WMo₂(0001) in No. 164, film 10.9 angstroms in thickness by r2SCAN → work function 4.00 eV
Fe₂Co₃(001) in No. 12, film 7.9 angstroms in thickness by PBEsol → work function 4.38 eV
iron, (001)-oriented film, thickness ≈ 14 Å by r2SCAN (remark: doubtful) → work function 5.02 eV
ZrTaSi₄(110) in No. 22, film 8.5 angstroms in thickness by PBE → work function 4.24 eV
Pd in Fm-3m, (001) surface, 17.6 Å film by r2SCAN → work function 5.10 eV; vs measured: Pd (Fm-3m): work function 5 eV (photoelectric)
MgCdZn₂O₄(010) in No. 38, film 11.8 angstroms in thickness by vdW-DF-cx → work function 5.15 eV
LiAl₃, (100)-oriented film, ca. 10 Å thick, outermost aluminum exchanged for lead by LDA → work function 3.89 eV
Rh3Ni2 in C2/m, (100) surface, 3.8 Å film by PBE → work function 4.82 eV